Simulation summary

| formula | space group | theory | remark | ΔH_f [eV atom⁻¹] |
|---|---|---|---|---|
| Fe3GaN | Pm-3m | PET-OMat-S (machine-learned potential) | - | -0.2 |
| O4PbTiZn | I4mm, #107 | MACE-MPA-0 (machine-learned potential) | doubtful: it includes the strain energy of another functional's geometry | -1.7 |